Calculated properties

According to r²SCAN ΔSCF on r²SCAN+rVV10 geometries, a surface Zn atom (bonded to H and 2 O; 0.3 Å above the adsorbate-free surface's top heavy atom) beside reacted Si2H6 (split into H4Si2 (on O and Zn) and 2 × H (on Zn)) on bare wurtzite ZnO(10-10) (coverage 0.75 per nm²) (remark: its lab check passed, but had no case like this; its calibration, in a metal, may not carry over; other products may be lower) has a Zn 2p3/2 core ionization energy (relative to the vacuum level of the surface with no adsorbate, calibrated using one experimental peak) of 1026.56 eV.